Q: What does r²SCAN+rVV10 give for MoCl5 adsorbed on a full inhibitor layer of CF3COOH (bound by CF3COOH → C2O2F3* + ½ H2; 5.6 per nm²), less one molecule per cell, on clean (100) surface of TiN (1.78 nm² supercell)?
A: The closest approach of the molecule's Cl to any inhibitor F atom is 3.09 Å, the z(Mo, precursor) − z(top heavy atom, undisturbed layer) is 2.0 Å and the net charge of the adsorbed molecule by Bader charge analysis is -0.14 e.

Q: What does HSE06 give for Sc on the In site in indium phosphide (uncharged)?
A: The diagonal element of the isotropic on-site force-constant matrix of Sc is 9.8 eV/Å².

Q: What does r²SCAN+rVV10 give for the reaction O-[C3H9Si]* + Ru(EtCp)2 → O-Ru(EtCp)* + [C3H9Si]EtCp (Ru(EtCp)2 = bis(ethylcyclopentadienyl)ruthenium) at a full inhibitor layer of (dimethylamino)trimethylsilane (bound by SiMe3(NMe2) + H* → SiC3H9* + C2H7N; 2.5 per nm²), less one molecule per cell, on amorphous HfO2 with 6.7 OH/nm² (1.19 nm² supercell) (remark: not checked against measurements; one patch of a glass that a learned potential made)?
A: The reaction energy from the separated reactants to the adsorbed products is 2.94 eV and the ΔE, separated reactants → separated products is 3.43 eV.

Q: What does a collision-limit estimate on CCSD(T)//PBE0-D3(BJ) with Lindemann falloff give for the gas-phase reaction Al(N(CH3)2)2F → Al(N(CH3)2)2 + F (remark: not checked against measurements)?
A: The log₁₀ k_ub (s⁻¹), upper bound at T = 300 °C and p(N2) = 100 Pa is -43.4.

Q: What does optB88-vdW//rev-vdW-DF2 give for an adlayer of atomic C on Hf/N-terminated HfN(100) (1.03 nm² cell) (remark: not checked against measurements; the surface itself rearranges; the program warned about an electronic state)?
A: The mean formation energy per adsorbate at 7.8 per nm², against CH4(g) and H2(g) is 2.83 eV and the mean formation energy per adsorbate at 9.7 per nm², against CH4(g) and H2(g) is 3.02 eV.

Q: What does PBE0-D3(BJ)//ωB97X-D3(BJ) give for gaseous AlCl3(NCMe) (name: (acetonitrile)trichloroaluminium) (remark: not checked against measurements)?
A: The vertical ionization potential is 10.08 eV, the adiabatic ionization energy is 9.67 eV, the EA (vertical) is 0.23 eV, the EA_ad is 1.34 eV and the vertical detachment energy of the anion is 3.03 eV.

Q: What does r²SCAN-D4//PBE0-D3(BJ) give for the gas-phase reaction W(CH3)6 → W(CH3)5 + CH3?
A: The ΔH_rxn at 298 K is 140.3 kJ/mol.

Task: estimate the HSE06 result for Ge on the Te site in 2H-molybdenum ditelluride (#194) (remark: a charge may not be stable; a lower state may be missing; a further charge may be stable).
Answer: lower limit of the stable charge states -1 e

Task: estimate the r2SCAN result for a Zn atom (bonded to 3 O; 3.20 Å from the defect) at interstitial H (charge -1; as H on metal; nearest metals In at 1.8 Å, Zn at 2.0 Å, Zn at 2.5 Å, Ga at 3.2 Å and Zn at 3.2 Å) in melt-quenched amorphous InGaZnO4 (quench rate 270 K/ps) (remark: not checked against measurements; a learned potential made the glass; usually not the lowest form at this charge; includes a lasting rearrangement of the glass; without the cell's charged background, about 0.2 eV higher per unit of positive charge; with the core hole its sign may differ).
Answer: initial-state Zn 1s core-level shift (CLS) from the mean Zn binding energy in the defect-free film 0.61 eV and defect-induced initial-state shift in the Zn 1s binding energy of the same atom -0.09 eV

Q: What does PBE0-D3(BJ)/SMD//B3LYP-D4 with no outer waters give for the aqueous conversion of [MoCl3(OH)(H2O)2] (octahedral, triplet) to [MoCl3(OH)(H2O)2] (octahedral, singlet) (remark: not checked against measurements)?
A: The change in standard Gibbs free energy at 25 °C is 87.7 kJ/mol.

Task: estimate the r2SCAN result for antipolar orthorhombic HfO2 (space group Pbca) with substitutional tungsten at 6.25% of cation sites and charge-compensating vacancies at 3.12% of cation sites (zero stress, one Hf29W2O64 special quasirandom structure (SQS)) (remark: not checked against measurements).
Answer: E − E_Pca2_1 -8.0 meV per formula unit

Task: estimate the PBEsol result for the surface step with line direction [1-10] on the (110) plane of ruthenium aluminide (#221) (single-height step on vicinal (3 3 -1) with 8.9 Å wide terraces, no reconstruction, PBEsol lowest-energy edge at midpoint chemical potentials, minimum coordination number 7 at Al, 0.5 extra Al atoms per repeat unit with respect to the bulk and terraces) (remark: the same calculation in r2SCAN+rVV10 missed its lab check; not converged with the slab's thickness or the k-mesh).
Answer: E_step per period (μ halfway between the pure-element limits) 159 meV, E_step per unit length (μ midway between the pure-element limits) 37.9 meV/Å, step formation energy per period in the Ru-rich limit (μ_Ru of pure Ru) 467 meV and step formation energy per period in the Al-rich limit (μ_Al of pure Al) -148 meV